Simulation summary

r2SCAN with a full core hole gives an O atom (neighbours Ga at 1.84 Å (which has 4 O), In at 2.09 Å (5 O), Ga at 2.19 Å (5 O)) in amorphous In-Ga oxide (In:Ga = 1:1) (defect-free, quenched sample 8, 1 eV broadening, energy scale calibrated to ZnO's measured peak) (remark: such values missed their lab check; a learned potential made the glass) an O K-edge NEXAFS peak position (5th of 5) of 546.8 eV.
r2SCAN predicts that a Zn atom (bonded to 4 O; 3.88 Å from the defect) at interstitial H (charge -1; as H on metal; nearest metals Zn at 1.6 Å, Zn at 1.7 Å, Ga at 2.5 Å, Zn at 2.9 Å and Zn at 2.9 Å) in amorphous Ga-Zn oxide (Ga:Zn = 1:2) (remark: such values missed their lab check; a learned potential made the glass; usually not the lowest form at this charge; includes a lasting rearrangement of the glass) has a C_Q(⁶⁷Zn) of -21.0 MHz and a ηQ of 0.54.
r2SCAN+rVV10 gives the ligand transfer F* + Zn(CH3)2 → CH3* + ZnF(CH3), which hands CH3 to a top Hf atom (originally bonded to 6 F) on HfF4 (amorphous) (lateral cell area of 1.39 nm²) (remark: not checked against measurements; one site of one small amorphous model) a binding energy of the reactant on the surface before reaction (negative if bound) of -0.71 eV, a ΔE_rxn (separated reactants → separated products) of 1.21 eV, an energy change from the separated reactants to the products as adsorbed, desorption not included of -0.71 eV and a reaction energy of the product desorption step of 1.92 eV.
rev-vdW-DF2 gives the reaction Ni(CH2CHCH2)2* → Ni(CH2CHCH2)(CH2CCH2)* + H* on Ni-terminated δ-Ni2Si(100) (axes b < a < c) precovered with 2.9 CH2CHCH2 per nm² (1.05 nm² cell) (remark: the layer rearranges into a higher form than its reference, and a lower one may exist) a carbon-hydrogen distance in the activated complex (bond being broken) of 1.50 angstrom, a ν_imag of the transition state (magnitude, slab frozen) of 797 cm^-1, a net adsorbate charge at the transition state from Bader analysis of -0.43 e and a zero-point vibrational energy correction to the forward reaction barrier of -0.19 eV.
LAK on r2SCAN geometries gives AlN (P63mc) at a doping level of 1.3×10²¹ cm⁻³ (2.78% substitution of Al by Y) (periodic neutral impurities, r2SCAN lattice of the undoped host, spin-orbit coupling neglected) (remark: the same calculation in HSE06 missed its lab check; other states lie between the host-like edges) a theoretical doped-minus-undoped band gap difference using the host-like band edges of -0.005 eV.
HSE06 on r2SCAN geometries gives an O atom (bonded to 2 In and 2 Zn; 2.51 Å from the defect) at an O vacancy with one H 2.9 Å away (charge -1; as H on metal; the missing O was bonded to 2 In, 1 Ga and 1 Zn; the metals nearest to the vacant site are In at 1.4 Å, Ga at 1.7 Å, In at 2.5 Å, Zn at 2.5 Å and In at 3.6 Å) in amorphous oxide with a metal composition of In:Ga:Zn = 3:1:1 (remark: such values missed their lab check; a learned potential made the glass; metals trap two of the electrons, and in HSE06 such forms are almost never as stable as charge +1) a ¹⁷O quadrupolar coupling constant C_Q of 2.16 MHz.
LDA predicts that Pca2₁ Hf0.5Zr0.5O2 with Y on 12.5% and W on 6.25% of the cation sites (mechanically free, single SQS configuration Hf13Zr13Y4W2O64, uniform polarization flip, spacer layers turn polar and polar layers turn into spacers) (remark: the same calculation in r2SCAN+rVV10 missed its lab check; real films switch at far lower fields) has a forward intrinsic coercive field (maximum-slope estimate from the switching path) of 10.7 MV/cm and a backward-switching intrinsic Ec, from the steepest gradient of the energy–polarization path of 7.2 MV/cm.
LAK on r2SCAN geometries gives InGaZnO4 (R3m) with Te on 11.1% of the Ga sites (1.4×10²¹ cm⁻³) (crystal with Ga and Zn in separate layers, periodic array of neutral dopants, at the undoped r2SCAN lattice, site symmetry m, no spin-orbit coupling) (remark: not checked against measurements; another form is close in energy, and other methods may prefer it) a VBM shift upon doping, with host-core alignment of 0.006 eV, a Bloch spectral weight of the VB edge of 90 %, a tellurium character of the valence band edge of 0.4 % and a spin splitting at the top of the valence band (E_minority − E_majority) of 0.010 eV.
HISS predicts that a pair made of a substitutional C impurity at the Si site and a substitutional B impurity at the Si site in β-Si3N4 (P6_3/m, #176) (total spin moment of 1 μB in the -2 charge state and 0 μB in the -3 charge state) (remark: the pair isn't bound at some charges; this method missed its lab check) has a trap level Et − Ev (2-/3-) of 5.26 eV and a trap depth Ec − Et (2-/3-) of 1.36 eV.
r2SCAN+rVV10//rev-vdW-DF2 predicts that the reaction Sc(N(CH3)2)3* + H* → Sc(N(CH3)2)2* + HN(CH3)2* on Sc/Si-terminated ScSi(010) (axes c < a < b) (remark: this method puts whole depositions too far uphill) has a ΔE_rxn (species adsorbed separately) of 1.17 eV.
ωB97X-D3(BJ) gives the gas-phase protonolysis TS for SiHCl2F + HF → SiCl2F2 + H2 (S = 0 pathway) an absolute value of the imaginary frequency of 1087 cm^-1, an additional inter-reactant Si–H bond distance of 1.78 angstrom, a Mayer bond order for the additional inter-reactant Si-H bond of 0.21 and a Hirshfeld charge of the first reactant fragment of 0.02 e.
harmonic transition-state theory on r2SCAN+rVV10//rev-vdW-DF2 gives the reaction Mo(CH2CHCH2)Cp(CO)2* → Mo(cyclo[CCHCHCHCH])(CH2CHCH2)(CO)2* + H* on Mo(321) precovered with 10.8 O per nm² (1.67 nm² cell) (remark: the same calculation in rev-vdW-DF2 missed its lab check on clean surfaces' barriers; an adsorbed state may be short-lived; it may split as it lands; the barrier may be far too high, as the path may not begin at the reactant's lowest pose; may be too fast, as any rise to the separated fragments isn't counted) a log₁₀ of the forward rate constant kf (s⁻¹) at 200 °C of 3.5, a log₁₀ of the forward rate constant kf (s⁻¹) at 300 °C of 4.6 and a log₁₀ of the forward rate constant kf (s⁻¹) at 400 °C of 5.5.
PBE0-D3(BJ)//ωB97X-D3(BJ) predicts that the gas-phase oxygen transfer NbHCp2 + N2O → NbH(O)Cp2 + N2 (remark: the same calculation in ωB97M-V missed its lab check on activation energies; a far lower saddle may exist) has an enthalpy of activation at 298 K (triplet pathway, from separated reactants) of -21.8 kJ/mol.
r2SCAN+rVV10 with HSE06 band edges predicts that Cu on Ga's site in GaAlSb2 (P-4m2) (an ordered alloy) (remark: spin-orbit coupling matters here, and is left out; less sure for a partly filled d or f shell; this method missed its lab check) has a trap level Et − Ev (-/2-) of 0.40 eV and a trap depth Ec − Et (-/2-) of 0.69 eV.
G0W0@ωB97X-D3(BJ)//ωB97X-D3(BJ) gives gaseous SiMe3(NHtBu) (name: (tert-butylamino)trimethylsilane) a binding energy of occupied level 1, counted from the highest, with levels of like energy grouped of 8.6 eV, a binding energy of occupied level 2, counted from the highest, with levels of like energy grouped of 10.8 eV, a binding energy of occupied level 3, counted from the highest, with levels of like energy grouped of 11.4 eV, a binding energy of occupied level 4, counted from the highest, with levels of like energy grouped of 12.2 eV, a binding energy of occupied level 5, counted from the highest, with levels of like energy grouped of 13.2 eV and a binding energy of occupied level 6, counted from the highest, with levels of like energy grouped of 13.5 eV.
r2SCAN on r2SCAN+rVV10 geometries gives the 8-cation-layer α-Al2O3(01-12) slab (corundum, R-3c) in vacuum (2×2 surface cell of 97 Å² with 1 La on Al sites in the outermost cation layer, unterminated, Miller indices referred to a 4.8 × 4.8 × 13.0 Å cell) (remark: the same calculation in r2SCAN+rVV10 missed its lab check) an E_seg(La) relative to mid-slab sites (negative if the segregated site is preferred) of -4.947 eV per La.
harmonic transition-state theory on optB88-vdW//rev-vdW-DF2 gives NbCl5(ads) → NbCl4(ads) + Cl(ads) on Si-terminated NbSi2(10-12) at an Cl precoverage of 7.8 nm⁻² (simulation cell of 1.53 nm² in the surface plane) (remark: the same calculation in rev-vdW-DF2 missed its lab check on clean surfaces' barriers; the layer has a lower arrangement that the search missed; the saddle has no imaginary mode on a rigid slab; the surface itself rearranges; the layer rearranges into a higher form than its reference, and a lower one may exist; may be too fast, as any rise to the separated fragments isn't counted) a log10 γ (reaction probability per gas-phase collision with the surface, no blocking by the layer, 300 °C) of -24.5.
harmonic transition-state theory on RPBE//rev-vdW-DF2 predicts that bond cleavage in CH3CH2OH* to yield CH3CHOH* and H* on Rh(111) with an acetylacetonate adlayer of 1.9 ligands nm⁻² (1.57 nm² cell, acac: acetylacetonate) (remark: any barrier to entering the layer is left out) has a log10 γ (reaction probability per gas-phase collision with the surface, no blocking by the layer, 300 °C) of -14.1.
HSE06 ΔSCF on r2SCAN+rVV10 geometries gives a Cl atom (in ClMoO2; bonded to Mo) of reacted MoO2Cl2 (split into ClHMoO3 (with OH from the slab, with no bond to the surface) and Cl (on Zn)) on hydroxylated wurtzite ZnO(10-10) slab with surface densities of 3.0 terminal OH, 3.0 bridging OH and 3.0 H2O per nm² (coverage = 0.75/nm2) (remark: not checked against measurements; other products may be lower) a Cl 2p3/2 core-electron binding energy shift (ΔCEBE) relative to Cl bound to Mo in an isolated MoO2Cl2 molecule of -1.95 eV.
r2SCAN + transition-state theory gives interstitial H in a-InGaZnO4 at a reduced density of 5.24 g/cm³ (168-atom model no. 2) (remark: a learned potential made the glass; the activation energy is too high, to judge by measurements) a log10 of the defect diffusion coefficient in cm²/s at 100 °C, with the Fermi level at the CBM and trapping at charge -1 of -14.2, a log10 of the defect diffusion coefficient in cm²/s at 200 °C, with the Fermi level at the CBM and trapping at charge -1 of -11.8, a log10 of the defect diffusion coefficient in cm²/s at 300 °C, with the Fermi level at the CBM and trapping at charge -1 of -10.3 and a log10 of the defect diffusion coefficient in cm²/s at 400 °C, with the Fermi level at the CBM and trapping at charge -1 of -9.2.
HSE06 ΔSCF predicts that an O atom (bonded to 1 Ga at 1.86 Å and 3 Zn at 2.00 to 2.11 Å; 3.3 Å from the defect's centre; 4.2 Å into the amorphous InGaZn4O7 from the interface) at an O vacancy (charge +2; 1.0 Å into the amorphous InGaZn4O7 from the interface) in a stack of non-crystalline Al2O3 layer over a non-crystalline InGaZn4O7 underlayer (remark: atoms' shifts narrowly missed their lab check; one small model of the interface; includes a wider rearrangement of the stack) has a ΔEB(O 1s) relative to the same atom in the defect-free system of 0.08 eV.
HSE06 gives missing O atom near the interface of amorphous La2O3 with amorphous SiO2 (within a-La2O3, 4.9 Å beyond interface 1, first shell of 4 La) (remark: one site in one model) a M_tot (spin) for charge state 0 of 0.00 μB, a closest La–La distance across the vacancy at charge 0 of 4.69 angstrom and a largest Hirshfeld atomic magnetic moment, on La, in charge state 0 of 0.20 μB.
HSE06 on r2SCAN geometries predicts that a Zn atom (bonded to 4 O; 2.85 Å from the defect) at interstitial H (charge +1; as a hydroxyl; nearest metals In at 2.6 Å, In at 2.6 Å, In at 2.8 Å, Zn at 2.9 Å and Zn at 3.1 Å) in amorphous indium-zinc oxide (1:1 In:Zn) (remark: such values missed their lab check; a learned potential made the glass) has a C_Q(⁶⁷Zn) of -15.4 MHz.
HISS + transition-state theory with a kT/h prefactor predicts that an O vacancy near the interface of SiO2 on the polar faces of GaN (6.1 Å into the amorphous SiO2 from interface 1, the Ga face, (0001), of GaN against SiO2, total charge 0, reaction: Si-Si + a free H atom → Si• + H-Si, or a bridge of H) (remark: one path at one site in one model; not checked against measurements) has a log10 of the backward rate constant in s⁻¹, including ZPE correction, at 125 °C of -13.0 and a log10 of the backward rate constant in s⁻¹, including ZPE correction, at 400 °C of -2.2.